DFT results

Task: estimate the r2SCAN result for Ga<sub>Zn</sub> in cubic VZn<sub>3</sub> (Pm-3m, cubic) (sublattice concentration 1/24).
Answer: length of lattice vector a 3.782 Å, average distance from the dopant site to its 12 nearest neighbors 2.682 Å and change in average atomic volume 0.090 %

Q: What does HSE06 give for C<sub>N</sub> (site 1 of 4) in monoclinic GeSi<sub>2</sub>N<sub>4</sub> (P2<sub>1</sub>/m, monoclinic) (doped with 12.5% carbon)?
A: The theoretical width of the largest electronic gap close to E<sub>F</sub> is 1.655 eV and the theoretical energy of the lowest unoccupied state relative to the highest occupied state is 0.000 eV.

Task: estimate the PBEsol result for a neutral Cs vacancy (next to 2 Br, 4 Cl, 4 Cs, 2 I and 2 Rb) in Cs3Rb3Cl3IBr2 (Cmm2) (36-atom cell, from the pure elements).
Answer: formation energy 4.0 eV

Q: What does RPBE+D3 give for the (10-10) facet of trigonal In<sub>3</sub>Al<sub>3</sub>P<sub>3</sub>Sb<sub>2</sub>As (P31m, trigonal) (film thickness 6.3 Å)?
A: The E<sub>vac</sub> − E<sub>CBM</sub> is 4.4 eV.